Computed values

| Compound | Symmetry | Method | Remark | ΔH_mix relative to AlSiO3 (P-31m) and AlSiS3 (P-31m) [meV per atom] |
|---|---|---|---|---|
| Al2Si2S3O3 | P1 | HSE06 hybrid DFT | doubtful: the cell and its end members may not have kept one structure | 119.1 |